{"compound": "orthorhombic GdCoPbSi2", "space_group": "Aem2, no. 39", "method": "r2SCAN meta-GGA", "net magnetic moment [μB/atom]": 1.40}
{"compound": "trigonal BaWPO6", "space_group": "P312, no. 149", "method": "MACE-MPA-0 (machine-learned potential)", "bulk modulus [GPa]": 103}